Calculated properties

| Formula | Space group | Case | expt. | Theory | Result |
|---|---|---|---|---|---|
| AlLiSi2O6 | Fmm2 | - | AlLiSi2O6 (α-spodumene, C2/c): formation enthalpy -3053.5 kJ/mol (298.15 K) | r²SCAN | E_f -2.98 eV/atom |
| AlAgCs2F6 | R-3m | - | - | r²SCAN | E_f -3.06 eV/atom |
| Mn2Na3O2S2 | C2 | - | - | r²SCAN | net spin moment 0.00 μB/atom |
| tetragonal MoFeSr2O6 | I4/m | - | - | r2SCAN+U | E_f -2.55 eV/atom |
| Sn2GaLi | C222_1 | no spin | - | r²SCAN | ρ 5.07 g cm⁻³; cohesive energy (E_coh) 2.89 eV/atom |
| Pd6LuCaGe | R3m | - | - | a learned potential, on a structure that the potential relaxed and DFT didn't | MLIP-relaxed volume (no DFT relaxation) 17.33 Å3/atom; formation energy from a machine-learning potential on its own relaxed structure without DFT relaxation -0.780 eV/atom; ΔE_MLIP vs. competing phases (MLIP-relaxed, not DFT-relaxed) 47 meV/atom |
| ordered Cs0.5Rb0.5Te | P-6m2 | - | - | HSE | calculated lowest direct bandgap 1.81 eV |
| Sc2GdCeO6 | Pmc2_1 | - | - | r2SCAN+U | atomic volume 12.8 Å3/atom |